Calculated properties

## Zr2CoCuGe2 [Pmc21]
r²SCAN results
calculated density: 7.83 g/cm³
ΔE vs. competing phases: 12 meV/atom
cohesive energy per atom: 5.28 eV/atom
Fermi-level density of states: 0.25 per eV per atom

## NaLi6Au5 [Immm]
r²SCAN results
calculated density: 9.27 g/cm³
cohesive energy per atom: 2.77 eV/atom
Fermi-level density of states: 0.25 per eV per atom